Calculated properties

Q: What does r²SCAN give for P on Si's site with added H near the interface of pseudomorphic Si0.5Ge0.5 on Si(001) (3.4 Å into the Si from interface 1) (remark: one site in one model; the passivant doesn't stay bonded at the defect; its depth differs with its charge; not checked against measurements)?
A: The binding energy (positive if bound) relative to interstitial H 6.8 Å into the Si (Fermi level at the VBM of Si0.5Ge0.5) is 0.43 eV, the binding energy (positive if bound) relative to interstitial H 6.8 Å into the Si (Fermi level at mid-gap of Si0.5Ge0.5) is 0.57 eV and the binding energy (positive if bound) relative to interstitial H 6.8 Å into the Si (Fermi level at the CBM of Si0.5Ge0.5) is 0.57 eV.